{"formula": "a free-standing (101) film of 8 cation layers cut from polar orthorhombic (Pca21) Hf0.5Zr0.5O2", "case": "polar axis c, Hf and Zr in alternate planes, with 3 NH3 taken up on each face per 37 Å² cell", "xc": "one-shot HSE06 on r²SCAN+rVV10 orbitals and geometries", "remark": "not checked against measurements; it may have no barrier to the lower form; some molecules are loosely bound and turn easily; sensitive to the arrangement of H; only metastable; the k-mesh can miss a band edge", "electron affinity (from the bulk band edge, polarization's positive face) [eV]": -0.59, "electron affinity (from the bulk band edge, polarization's negative face) [eV]": 0.50}